When antiperovskite TlCa₃N (r²SCAN geometry) is calculated with r²SCAN + spin-orbit coupling + Boltzmann transport with a constant mean free path (remark: the same calculation in r2SCAN missed its lab check; the mean Hall coefficient's sign depends on the scattering that is assumed), the ordinary weak-field Hall coefficient at 295 K (negative if electron-like) is 0.251 ×10⁻¹⁰ m³/C.

When the Ca-Au-Pb compound Ca₂Au₂Pb (P4/mbm, tetragonal) (r²SCAN geometry) is calculated with HSE06 + Boltzmann transport with a constant relaxation time (remark: the same calculation in r2SCAN missed its lab check on Hall coefficients for a constant mean free path; the mean Hall coefficient's sign depends on the scattering that is assumed), the ordinary weak-field Hall coefficient at 295 K (negative if electron-like) (field along a) is -0.068 ×10⁻¹⁰ m³/C, the ordinary weak-field Hall coefficient at 295 K (negative if electron-like) (field along c) is 4.03 ×10⁻¹⁰ m³/C and the ordinary weak-field Hall coefficient at 295 K (negative if electron-like) (averaged over directions) is 1.30 ×10⁻¹⁰ m³/C.

When L12 Pt₃Sc (r²SCAN geometry) is calculated with PBEsol + Boltzmann transport with a constant relaxation time (remark: the same calculation in r2SCAN missed its lab check on Hall coefficients for a constant mean free path), the ordinary weak-field Hall coefficient at 295 K (negative if electron-like) is 2.00 ×10⁻¹⁰ m³/C.

We ran r²SCAN + spin-orbit coupling + Boltzmann transport with a constant relaxation time on scandium osmium boride (Sc₂Os₅B₄) (Pbam, orthorhombic) (relaxed using the r2SCAN functional, c the shortest axis and b the longest) (remark: the same calculation in r2SCAN missed its lab check on Hall coefficients for a constant mean free path; so anisotropic that a polycrystal's value can lie far from the mean) and found that its ordinary weak-field Hall coefficient at 295 K (negative if electron-like) (field along a) is 9.23 ×10⁻¹⁰ m³/C, its ordinary weak-field Hall coefficient at 295 K (negative if electron-like) (field along b) is -27.9 ×10⁻¹⁰ m³/C, its ordinary weak-field Hall coefficient at 295 K (negative if electron-like) (field along c) is -9.71 ×10⁻¹⁰ m³/C and its ordinary weak-field Hall coefficient at 295 K (negative if electron-like) (averaged over directions) is -9.47 ×10⁻¹⁰ m³/C.

We ran r²SCAN + Boltzmann transport with a constant relaxation time on the Sr-Ga compound SrGa₂ (P6/mmm, hexagonal) (r²SCAN geometry) (remark: this method missed its lab check on Hall coefficients for a constant mean free path; the mean Hall coefficient's sign depends on the scattering that is assumed; so anisotropic that a polycrystal's value can lie far from the mean) and found that its ordinary weak-field Hall coefficient at 295 K (negative if electron-like) (field along a) is -4.91 ×10⁻¹⁰ m³/C, its ordinary weak-field Hall coefficient at 295 K (negative if electron-like) (field along c) is 17.7 ×10⁻¹⁰ m³/C and its ordinary weak-field Hall coefficient at 295 K (negative if electron-like) (averaged over directions) is 2.62 ×10⁻¹⁰ m³/C.

We ran r²SCAN + spin-orbit coupling + Boltzmann transport with a constant relaxation time on the Y-Zn-Sn compound YZnSn₂ (P4/nmm, tetragonal) (r²SCAN geometry) (remark: the same calculation in r2SCAN missed its lab check on Hall coefficients for a constant mean free path) and found that its ordinary weak-field Hall coefficient at 295 K (negative if electron-like) (field along a) is 0.199 ×10⁻¹⁰ m³/C, its ordinary weak-field Hall coefficient at 295 K (negative if electron-like) (field along c) is 0.638 ×10⁻¹⁰ m³/C and its ordinary weak-field Hall coefficient at 295 K (negative if electron-like) (averaged over directions) is 0.345 ×10⁻¹⁰ m³/C.

We ran r²SCAN + Boltzmann transport with electron-phonon scattering on B19 CdMg (cell setting with b < a < c) (remark: this method missed its lab check on Hall coefficients for a constant mean free path) and found that its ordinary weak-field Hall coefficient at 295 K (negative if electron-like) (field along a) is 0.139 ×10⁻¹⁰ m³/C, its ordinary weak-field Hall coefficient at 295 K (negative if electron-like) (field along b) is 0.640 ×10⁻¹⁰ m³/C, its ordinary weak-field Hall coefficient at 295 K (negative if electron-like) (field along c) is 1.59 ×10⁻¹⁰ m³/C, its ordinary weak-field Hall coefficient at 295 K (negative if electron-like) (averaged over directions) is 0.791 ×10⁻¹⁰ m³/C and its phonon-limited Hall mobility at 295 K (from the means over directions) is 12 cm²/(V s).

We ran PBEsol + Boltzmann transport with a constant mean free path on Heusler ScCu2In (Fm-3m) (r2SCAN structure) (remark: the same calculation in r2SCAN missed its lab check; the mean Hall coefficient's sign depends on the scattering that is assumed) and found that its ordinary weak-field Hall coefficient at 295 K (negative if electron-like) is 1.61 ×10⁻¹⁰ m³/C.

We ran r²SCAN + Boltzmann transport with a constant mean free path on L12 Ir₃V (r²SCAN geometry) (remark: this method missed its lab check; the bands' parts of the mean Hall coefficient nearly cancel, so unequal scattering could change even its sign) and found that its ordinary weak-field Hall coefficient at 295 K (negative if electron-like) is 0.309 ×10⁻¹⁰ m³/C.

We ran r²SCAN + Boltzmann transport with a constant mean free path on tantalum molybdenum boride (TaMo₂B₂) (P4/mbm, tetragonal) (r²SCAN geometry) (remark: this method missed its lab check) and found that its ordinary weak-field Hall coefficient at 295 K (negative if electron-like) (field along a) is -1.89 ×10⁻¹⁰ m³/C, its ordinary weak-field Hall coefficient at 295 K (negative if electron-like) (field along c) is -2.12 ×10⁻¹⁰ m³/C and its ordinary weak-field Hall coefficient at 295 K (negative if electron-like) (averaged over directions) is -1.97 ×10⁻¹⁰ m³/C.

When B20 RhGe (r²SCAN geometry) is calculated with r²SCAN + Boltzmann transport with a constant mean free path (remark: this method missed its lab check; the mean Hall coefficient's sign depends on the scattering that is assumed), the ordinary weak-field Hall coefficient at 295 K (negative if electron-like) is 20.4 ×10⁻¹⁰ m³/C.

We ran PBEsol + Boltzmann transport with a constant mean free path on the Ti-Rh compound Ti₃Rh₅ (Pbam, orthorhombic) (relaxed using the r2SCAN functional, c the shortest axis and b the longest) (remark: the same calculation in r2SCAN missed its lab check) and found that its ordinary weak-field Hall coefficient at 295 K (negative if electron-like) (field along a) is 4.24 ×10⁻¹⁰ m³/C, its ordinary weak-field Hall coefficient at 295 K (negative if electron-like) (field along b) is 0.483 ×10⁻¹⁰ m³/C, its ordinary weak-field Hall coefficient at 295 K (negative if electron-like) (field along c) is 4.70 ×10⁻¹⁰ m³/C and its ordinary weak-field Hall coefficient at 295 K (negative if electron-like) (averaged over directions) is 3.14 ×10⁻¹⁰ m³/C.

We ran LAK + Boltzmann transport with a constant relaxation time on the Au-Cd compound AuCd₃ (P6₃cm, hexagonal) (r²SCAN geometry) (remark: the same calculation in r2SCAN missed its lab check on Hall coefficients for a constant mean free path) and found that its ordinary weak-field Hall coefficient at 295 K (negative if electron-like) (field along a) is 2.30 ×10⁻¹⁰ m³/C, its ordinary weak-field Hall coefficient at 295 K (negative if electron-like) (field along c) is -0.278 ×10⁻¹⁰ m³/C and its ordinary weak-field Hall coefficient at 295 K (negative if electron-like) (averaged over directions) is 1.44 ×10⁻¹⁰ m³/C.

We ran HSE06 + Boltzmann transport with a constant mean free path on scandium platinum silicide (ScPtSi) (Pnma, orthorhombic) (DFT-r2SCAN optimised structure, b0 < a0 < c0) (remark: the same calculation in r2SCAN missed its lab check; so anisotropic that a polycrystal's value can lie far from the mean) and found that its ordinary weak-field Hall coefficient at 295 K (negative if electron-like) (field along a) is 3.73 ×10⁻¹⁰ m³/C, its ordinary weak-field Hall coefficient at 295 K (negative if electron-like) (field along b) is 3.67 ×10⁻¹⁰ m³/C, its ordinary weak-field Hall coefficient at 295 K (negative if electron-like) (field along c) is 3.16 ×10⁻¹⁰ m³/C and its ordinary weak-field Hall coefficient at 295 K (negative if electron-like) (averaged over directions) is 3.52 ×10⁻¹⁰ m³/C.

When B2 CdCa (Pm3̄m, cubic) (r²SCAN geometry) is calculated with r²SCAN + spin-orbit coupling + Boltzmann transport with a constant mean free path (remark: the same calculation in r2SCAN missed its lab check), the ordinary weak-field Hall coefficient at 295 K (negative if electron-like) is 0.441 ×10⁻¹⁰ m³/C.

When zirconium aluminum carbide (Zr₃Al₃C₅) (P6₃/mmc, hexagonal) (r²SCAN geometry) is calculated with r²SCAN + Boltzmann transport with a constant relaxation time (remark: this method missed its lab check on Hall coefficients for a constant mean free path; so anisotropic that a polycrystal's value can lie far from the mean; numerically unsure, as it hardly conducts in one direction), the ordinary weak-field Hall coefficient at 295 K (negative if electron-like) (field along a) is -6.50 ×10⁻¹⁰ m³/C, the ordinary weak-field Hall coefficient at 295 K (negative if electron-like) (field along c) is -5.17 ×10⁻¹⁰ m³/C and the ordinary weak-field Hall coefficient at 295 K (negative if electron-like) (averaged over directions) is -6.06 ×10⁻¹⁰ m³/C.

When the Sc-Cu compound ScCu₂ (I4/mmm, tetragonal) (r²SCAN geometry) is calculated with PBEsol + Boltzmann transport with a constant mean free path (remark: the same calculation in r2SCAN missed its lab check), the ordinary weak-field Hall coefficient at 295 K (negative if electron-like) (field along a) is -2.13 ×10⁻¹⁰ m³/C, the ordinary weak-field Hall coefficient at 295 K (negative if electron-like) (field along c) is 2.50 ×10⁻¹⁰ m³/C and the ordinary weak-field Hall coefficient at 295 K (negative if electron-like) (averaged over directions) is -0.587 ×10⁻¹⁰ m³/C.

When the Ag-Au-Cd compound AgAuCd₂ (Fm3̄m, cubic) (r²SCAN geometry) is calculated with PBEsol + Boltzmann transport with a constant relaxation time (remark: the same calculation in r2SCAN missed its lab check on Hall coefficients for a constant mean free path; the lattice has imaginary phonons at 295 K in one or more functionals), the ordinary weak-field Hall coefficient at 295 K (negative if electron-like) is 0.317 ×10⁻¹⁰ m³/C.

When HfNi2Si2 (I4/mmm) (r2SCAN structure) is calculated with HSE06 + Boltzmann transport with a constant relaxation time (remark: the same calculation in r2SCAN missed its lab check on Hall coefficients for a constant mean free path), the ordinary weak-field Hall coefficient at 295 K (negative if electron-like) (field along a) is 1.31 ×10⁻¹⁰ m³/C, the ordinary weak-field Hall coefficient at 295 K (negative if electron-like) (field along c) is 0.326 ×10⁻¹⁰ m³/C and the ordinary weak-field Hall coefficient at 295 K (negative if electron-like) (averaged over directions) is 0.980 ×10⁻¹⁰ m³/C.

When the La-Au compound LaAu (Cmcm, orthorhombic) (relaxed using the r2SCAN functional, a the shortest axis and b the longest) is calculated with HSE06 + Boltzmann transport with a constant mean free path (remark: the same calculation in r2SCAN missed its lab check; the mean Hall coefficient's sign depends on the scattering that is assumed), the ordinary weak-field Hall coefficient at 295 K (negative if electron-like) (field along a) is -1.08 ×10⁻¹⁰ m³/C, the ordinary weak-field Hall coefficient at 295 K (negative if electron-like) (field along b) is -1.30 ×10⁻¹⁰ m³/C, the ordinary weak-field Hall coefficient at 295 K (negative if electron-like) (field along c) is 1.36 ×10⁻¹⁰ m³/C and the ordinary weak-field Hall coefficient at 295 K (negative if electron-like) (averaged over directions) is -0.343 ×10⁻¹⁰ m³/C.

When the Lu-Pd-Al compound LuPdAl (P6̄2m, hexagonal) (r²SCAN geometry) is calculated with LAK + Boltzmann transport with a constant mean free path (remark: the same calculation in r2SCAN missed its lab check; so anisotropic that a polycrystal's value can lie far from the mean), the ordinary weak-field Hall coefficient at 295 K (negative if electron-like) (field along a) is 0.603 ×10⁻¹⁰ m³/C, the ordinary weak-field Hall coefficient at 295 K (negative if electron-like) (field along c) is 0.443 ×10⁻¹⁰ m³/C and the ordinary weak-field Hall coefficient at 295 K (negative if electron-like) (averaged over directions) is 0.550 ×10⁻¹⁰ m³/C.

We ran r²SCAN + spin-orbit coupling + Boltzmann transport with a constant mean free path on delta-Ga (R-3m) (r2SCAN structure) (remark: the same calculation in r2SCAN missed its lab check; the mean Hall coefficient's sign depends on the scattering that is assumed) and found that its ordinary weak-field Hall coefficient at 295 K (negative if electron-like) (field along a) is -0.367 ×10⁻¹⁰ m³/C, its ordinary weak-field Hall coefficient at 295 K (negative if electron-like) (field along c) is -0.879 ×10⁻¹⁰ m³/C and its ordinary weak-field Hall coefficient at 295 K (negative if electron-like) (averaged over directions) is -0.538 ×10⁻¹⁰ m³/C.

When yttrium palladium oxide (YPd₂O₄) (I4₁/a, tetragonal) (r²SCAN geometry) is calculated with LAK + Boltzmann transport with a constant mean free path (remark: the same calculation in r2SCAN missed its lab check; the mean Hall coefficient's sign depends on the scattering that is assumed; so anisotropic that a polycrystal's value can lie far from the mean; numerically unsure, as it hardly conducts in one direction), the ordinary weak-field Hall coefficient at 295 K (negative if electron-like) (field along a) is -0.038 ×10⁻¹⁰ m³/C, the ordinary weak-field Hall coefficient at 295 K (negative if electron-like) (field along c) is 0.021 ×10⁻¹⁰ m³/C and the ordinary weak-field Hall coefficient at 295 K (negative if electron-like) (averaged over directions) is -0.018 ×10⁻¹⁰ m³/C.

When platinum antimonide (Pt₃Sb₂) (Ibam, orthorhombic) (relaxed using the r2SCAN functional, c the shortest axis and b the longest) is calculated with r²SCAN + Boltzmann transport with a constant mean free path (remark: this method missed its lab check; the mean Hall coefficient's sign depends on the scattering that is assumed; the bands' parts of the mean Hall coefficient nearly cancel, so unequal scattering could change even its sign), the ordinary weak-field Hall coefficient at 295 K (negative if electron-like) (field along a) is -0.731 ×10⁻¹⁰ m³/C, the ordinary weak-field Hall coefficient at 295 K (negative if electron-like) (field along b) is -1.15 ×10⁻¹⁰ m³/C, the ordinary weak-field Hall coefficient at 295 K (negative if electron-like) (field along c) is -2.22 ×10⁻¹⁰ m³/C and the ordinary weak-field Hall coefficient at 295 K (negative if electron-like) (averaged over directions) is -1.36 ×10⁻¹⁰ m³/C.

When thallium copper sulfide (TlCu₄S₃) (P4/mmm, tetragonal) (r²SCAN geometry) is calculated with HSE06 + Boltzmann transport with a constant mean free path (remark: the same calculation in r2SCAN missed its lab check; so anisotropic that a polycrystal's value can lie far from the mean), the ordinary weak-field Hall coefficient at 295 K (negative if electron-like) (field along a) is 5.54 ×10⁻¹⁰ m³/C, the ordinary weak-field Hall coefficient at 295 K (negative if electron-like) (field along c) is 7.79 ×10⁻¹⁰ m³/C and the ordinary weak-field Hall coefficient at 295 K (negative if electron-like) (averaged over directions) is 6.29 ×10⁻¹⁰ m³/C.

We ran r²SCAN + spin-orbit coupling + Boltzmann transport with a constant relaxation time on barium magnesium silicide (BaMg₄Si₃) (P4/mmm, tetragonal) (r²SCAN geometry) (remark: the same calculation in r2SCAN missed its lab check on Hall coefficients for a constant mean free path) and found that its ordinary weak-field Hall coefficient at 295 K (negative if electron-like) (field along a) is 47.8 ×10⁻¹⁰ m³/C, its ordinary weak-field Hall coefficient at 295 K (negative if electron-like) (field along c) is -72.8 ×10⁻¹⁰ m³/C and its ordinary weak-field Hall coefficient at 295 K (negative if electron-like) (averaged over directions) is 7.58 ×10⁻¹⁰ m³/C.

We ran r²SCAN + Boltzmann transport with a constant mean free path on thallium copper telluride (TlCu₂Te₂) (I4/mmm, tetragonal) (r²SCAN geometry) (remark: this method missed its lab check; the mean Hall coefficient's sign depends on the scattering that is assumed; the bands' parts of the mean Hall coefficient nearly cancel, so unequal scattering could change even its sign; so anisotropic that a polycrystal's value can lie far from the mean) and found that its ordinary weak-field Hall coefficient at 295 K (negative if electron-like) (field along a) is -0.833 ×10⁻¹⁰ m³/C, its ordinary weak-field Hall coefficient at 295 K (negative if electron-like) (field along c) is 5.31 ×10⁻¹⁰ m³/C and its ordinary weak-field Hall coefficient at 295 K (negative if electron-like) (averaged over directions) is 1.22 ×10⁻¹⁰ m³/C.

When the Ca-Hg compound Ca₅Hg₃ (I4/mcm, tetragonal) (r²SCAN geometry) is calculated with r²SCAN + spin-orbit coupling + Boltzmann transport with a constant mean free path (remark: the same calculation in r2SCAN missed its lab check), the ordinary weak-field Hall coefficient at 295 K (negative if electron-like) (field along a) is -4.65 ×10⁻¹⁰ m³/C, the ordinary weak-field Hall coefficient at 295 K (negative if electron-like) (field along c) is -2.34 ×10⁻¹⁰ m³/C and the ordinary weak-field Hall coefficient at 295 K (negative if electron-like) (averaged over directions) is -3.88 ×10⁻¹⁰ m³/C.

When the Zr-Sn compound Zr₅Sn₃ (P6₃/mcm, hexagonal) (r²SCAN geometry) is calculated with PBEsol + Boltzmann transport with a constant mean free path (remark: the same calculation in r2SCAN missed its lab check; a component's sign depends on the scattering that is assumed), the ordinary weak-field Hall coefficient at 295 K (negative if electron-like) (field along a) is -1.12 ×10⁻¹⁰ m³/C, the ordinary weak-field Hall coefficient at 295 K (negative if electron-like) (field along c) is 8.67 ×10⁻¹⁰ m³/C and the ordinary weak-field Hall coefficient at 295 K (negative if electron-like) (averaged over directions) is 2.15 ×10⁻¹⁰ m³/C.

We ran LAK + Boltzmann transport with a constant mean free path on TiNiAs (Pnma) (r2SCAN structure, axes b < a < c) (remark: the same calculation in r2SCAN missed its lab check; a component's sign depends on the scattering that is assumed) and found that its ordinary weak-field Hall coefficient at 295 K (negative if electron-like) (field along a) is 2.79 ×10⁻¹⁰ m³/C, its ordinary weak-field Hall coefficient at 295 K (negative if electron-like) (field along b) is 1.38 ×10⁻¹⁰ m³/C, its ordinary weak-field Hall coefficient at 295 K (negative if electron-like) (field along c) is 0.618 ×10⁻¹⁰ m³/C and its ordinary weak-field Hall coefficient at 295 K (negative if electron-like) (averaged over directions) is 1.60 ×10⁻¹⁰ m³/C.

We ran HSE06 + Boltzmann transport with a constant mean free path on the Zr-Cu-Bi compound Zr₅CuBi₃ (P6₃/mcm, hexagonal) (r²SCAN geometry) (remark: the same calculation in r2SCAN missed its lab check; so anisotropic that a polycrystal's value can lie far from the mean) and found that its ordinary weak-field Hall coefficient at 295 K (negative if electron-like) (field along a) is 3.64 ×10⁻¹⁰ m³/C, its ordinary weak-field Hall coefficient at 295 K (negative if electron-like) (field along c) is -9.10 ×10⁻¹⁰ m³/C and its ordinary weak-field Hall coefficient at 295 K (negative if electron-like) (averaged over directions) is -0.603 ×10⁻¹⁰ m³/C.

When La₅B₂N₆ (C2/m, monoclinic) (r2SCAN-optimized geometry with lattice parameters b < c < a) is calculated with r²SCAN + spin-orbit coupling + Boltzmann transport with a constant relaxation time (remark: the same calculation in r2SCAN missed its lab check on Hall coefficients for a constant mean free path; so anisotropic that a polycrystal's value can lie far from the mean), the ordinary weak-field Hall coefficient at 295 K (negative if electron-like) (averaged over directions) is -23.2 ×10⁻¹⁰ m³/C.